Calculated properties

Q: What does r2SCAN+rVV10 give for CaH4As2O8 (P-1)?
A: The crystal density is 3.37 g/cc, the decomposition energy (negative if stable) is 30 meV per atom and the E_coh is 4.29 eV atom⁻¹.

Task: estimate the HSE06 result for sodium triniobate (Ibam, no. 72).
Answer: calculated band gap 3.79 eV